β-silicon nitride [P63/m, No. 176], arsenic dopant on a nitrogen site (As_N), charge +1, spin 1/2, on the N site with 3 Si at a mean 1.73 Å, about C3h symmetry, nucleus: Si with 4 N at 1.72 to 1.74 Å, 3.98 Å from the atom with the most spin, mean of 6 alike
functional: HSE06
remark: this charge is never the stable one; the isotropic part lacks core polarization
weakest principal silicon-29 hyperfine coupling: -0.46 MHz
²⁹Si principal hyperfine coupling constant (intermediate in magnitude): -0.61 MHz
silicon-29 hyperfine interaction along the principal axis of strongest coupling: -1.15 MHz

disilicon dinitride oxide [Cmc21, No. 36], silicon–oxygen divacancy (Va_Si–Va_O), charge -1, spin 1/2, about C1 symmetry, nucleus: Si with 3 N at 1.63 to 1.78 Å and 1 O at 1.67 Å, 4.45 Å from the atom with the most spin
functional: HSE06
remark: the isotropic part lacks core polarization
weakest principal silicon-29 hyperfine coupling: -7.68 MHz
²⁹Si principal hyperfine coupling constant (intermediate in magnitude): -7.79 MHz
silicon-29 hyperfine interaction along the principal axis of strongest coupling: -11.3 MHz

zinc-blende GeSi, silicon–germanium divacancy (Va_Si–Va_Ge), an ordered alloy, charge -3, spin 1/2, about C1 symmetry, nucleus: Si with 4 Ge at 2.41 to 2.45 Å, 5.69 Å from the atom with the most spin
functional: HSE06
remark: sensitive to the k-mesh; the isotropic part lacks core polarization
weakest principal silicon-29 hyperfine coupling: -31.5 MHz
²⁹Si principal hyperfine coupling constant (intermediate in magnitude): -32.8 MHz
silicon-29 hyperfine interaction along the principal axis of strongest coupling: -47.7 MHz

4H-silicon carbide, complex formed by a vacant silicon site and a titanium dopant on a silicon site (Va_Si–Ti_Si), 4H polytype, charge -2, spin 1, on the hexagonal site of Si and the quasi-cubic site of Si, about Cs symmetry, nucleus: Si with 4 C at 1.83 to 1.91 Å, 1.83 Å from the atom with the most spin, mean of 2 alike, the 3rd highest in isotropic coupling's size of 3 such
functional: HSE06
remark: the isotropic part lacks core polarization
weakest principal silicon-29 hyperfine coupling: 10.3 MHz
²⁹Si principal hyperfine coupling constant (intermediate in magnitude): 11.3 MHz
silicon-29 hyperfine interaction along the principal axis of strongest coupling: 12.1 MHz

diamond cubic Si [Fd-3m], Zn on Si's site next to interstitial F, charge +1, spin 1, about Cs symmetry, nucleus: Si with 4 Si at 2.34 to 2.36 Å, 5.76 Å from the atom with the most spin
functional: HSE06
remark: the ground state is unsure; not fully relaxed; sensitive to the k-mesh; the isotropic part lacks core polarization
weakest principal silicon-29 hyperfine coupling: -2.29 MHz
²⁹Si principal hyperfine coupling constant (intermediate in magnitude): -2.56 MHz
silicon-29 hyperfine interaction along the principal axis of strongest coupling: -5.36 MHz

α-quartz silicon dioxide, iron dopant on a silicon site (Fe_Si), charge 0, spin 2, about C2 symmetry, nucleus: Si with 4 O at 1.60 to 1.62 Å, 3.2 Å from the atom with the most spin, mean of 2 alike
functional: HSE06
remark: the isotropic part lacks core polarization
weakest principal silicon-29 hyperfine coupling: -7.46 MHz
²⁹Si principal hyperfine coupling constant (intermediate in magnitude): -7.58 MHz
silicon-29 hyperfine interaction along the principal axis of strongest coupling: -10.5 MHz